Simulation summary

compound	symmetry	system	method	calculated band gap [eV]
TaNb2Ge2	P4/mbm	(100) surface, 3.4 Å film	HSEsol	0.0